{"formula": "BeZn₃SeTe₃", "sg": "Cm, #8", "xc": "PET-OMAD-S (machine-learned potential)", "volume [Å^3/atom]": 25}
{"formula": "SnSi₃Ge₄", "sg": "P4̄3m, #215", "xc": "PBEsol", "highest phonon frequency at q = 0 for the cell used in the calculation [cm-1]": 383.1, "mixing enthalpy with respect to F4̄3m SiGe and F4̄3m SnGe [meV atom⁻¹]": 36.59}
{"formula": "Al₅P₂As₃", "sg": "I4̄m2, #119", "xc": "GFN1-xTB (tight binding)", "volume [Å^3/atom]": 22}
{"formula": "W4S2TeSe5", "sg": "Cm", "xc": "r2SCAN+rVV10", "electron band mass [m₀]": 0.46}
{"formula": "Au₂CdSnSe₄", "sg": "I4̄2m, #121", "xc": "vdW-DF-cx", "volume [Å^3/atom]": 28}
{"formula": "ZrNi2Si2", "sg": "I4/mmm", "case": "+1.2% biaxial strain in the (001) plane", "xc": "r2SCAN", "wavenumber of the lowest-lying optical phonon at the Brillouin zone centre (negative if imaginary) [cm-1]": 161.2}
{"formula": "LaFeC", "sg": "P4/nmm, #129", "xc": "BEEF-vdW", "volume [Å^3/atom]": 17}
{"formula": "cubic perovskite SrSiO₃", "case": "at 5 GPa", "xc": "PBEsol", "static εr": 18, "experiment": "SrSiO3 (C2/c) at ambient pressure: static permittivity = 7 (approximate value)"}
{"formula": "FeB2", "sg": "Pnma", "case": "at 20 GPa", "xc": "vdW-DF", "computed minimum direct energy gap [eV]": 0.649}
{"formula": "TaMo₅", "sg": "Cmmm, #65", "xc": "LDA", "density of states N(E) averaged over approximately EF ± 0.2 eV [states/eV per atom]": 0.522}
{"formula": "Heusler TiCo₂Ge", "case": "-1% biaxial strain in the (110) plane", "xc": "PET-OMat-S (machine-learned potential)", "volume [Å^3/atom]": 12}
{"formula": "Zr₆AuSn", "sg": "Pm3̄, #200", "xc": "r2SCAN+D3(BJ)+SOC", "volume [Å^3/atom]": 21}
{"formula": "MgNbIrZn", "sg": "F4̄3m, #216", "xc": "HSE06", "computed minimum direct energy gap [eV]": 1.006, "directionally averaged hole effective mass (harmonic mean) [m₀]": 0.543, "G_Hill [GPa]": 64.79, "Young's modulus (Voigt–Reuss–Hill average) [GPa]": 172.5, "elastic stiffness constant C11 [GPa]": 213.7, "elastic stiffness constant C12 [GPa]": 149.0}
{"formula": "HfZrAg₂", "sg": "P4mm, #99", "xc": "MACE-MPA-0 (machine-learned potential)", "remark": "doubtful: it relaxed to a cell whose proportions differ from the given one's by over 8%", "G_Hill [GPa]": 38.78, "Young's modulus (Voigt–Reuss–Hill average) [GPa]": 103.3, "elastic stiffness constant C11 [GPa]": 171.9, "elastic stiffness constant C12 [GPa]": 106.1, "elastic stiffness constant C13 [GPa]": 101.2, "elastic stiffness constant C33 [GPa]": 91.61}
{"formula": "Sn₂Ge₇Si₃", "sg": "P3m1, #156", "case": "+4.5% shear strain between [1-100] and [11-20]", "xc": "r2SCAN", "remark": "without LO-TO splitting", "ω_max(Γ) [cm-1]": 449}
{"formula": "L12 CrPd3", "sg": "Pm-3m", "case": "+6.75% shear strain between [110] and [001]", "xc": "r2SCAN", "remark": "not the ground state", "average nearest-neighbor distance [Å]": 2.686, "shortest Cr–neighbor distance in the first coordination shell [Å]": 2.686, "maximum first-shell bond length around chromium [Å]": 2.818}